Computed values

Ge-doped o-ZrO2 (Pca2₁) at 12.5% of the cation sites, with the dopants layered in successive adjacent cation planes perpendicular to a (stress-free, Zr28Ge4O64 cell) was studied in r2SCAN+rVV10, where its mean Z* of Ge equals 4.28 e, its mean Z* of Zr equals 5.36 e and its mean Z* of O equals -2.61 e.

Within r2SCAN+rVV10, monoclinic Hf0.5Zr0.5O2 (P21/c) alloyed with Ge at 6.25% of the metal sites (clamped to the polar phase's (001) plane at -1% biaxial strain, in its own lowest orientation, one quasi-random Hf15Zr15Ge2O64 cell) is found to have a mean Z* of Ge of 4.45 e, a mean Z* of Hf of 5.16 e, a mean Z* of Zr of 5.26 e and a mean Z* of O of -2.58 e.

Within r2SCAN+rVV10, monoclinic (P21/c) ZrO2 with Ge on 6.25% of the cation sites (clamped to the polar phase's (111) plane at +2% biaxial strain, in its own lowest orientation, one quasi-random Zr30Ge2O64 cell) is found to have a mean Z* of Ge of 4.50 e, a mean Z* of Zr of 5.31 e and a mean Z* of O of -2.63 e.

P42/nmc-phase ZrO2 with 6.25% Ge cation substitution and uncompensated vacancies on 1.56% of the O sites (stress-free, one quasi-random Zr30Ge2O63 cell) was studied in r2SCAN+rVV10, where its mean Z* of Ge equals 3.41 e, its mean Z* of Zr equals 5.43 e and its mean Z* of O equals -2.70 e.